formula; case; functional; mean coordination bond length ⟨Hf–O(carboxyl)⟩ [Å]; Hf–O(H) bond length (avg.) [Å]; mean Hf–O(aqua) distance [Å]; number of H-bonds donated by the solute to the outer waters; number of hydrogen bonds accepted from outer-sphere water molecules
aqueous-phase [Hf(C3H2O4)2(OH)(H2O)2]−; "pentagonal bipyramidal, singlet, ligand bound by 4 carboxyl O; ligand, in any protonation state: malonate"; B3LYP-D4/C-PCM with 12 explicit outer waters; 2.150; 2.028; 2.264; 4; 9